Computed values

Q: What does hybrid DFT (HSE06) give for SrCa2Pb4S7 in I4/mmm (remark: or more)?
A: The largest eigenvalue of the HSE06 hole effective mass tensor is 50 m₀.

Task: estimate the hybrid DFT (HSE06) result for In₃PS₃ in Pmn2₁ (remark: or more).
Answer: largest eigenvalue of the HSE06 hole effective mass tensor 50 m₀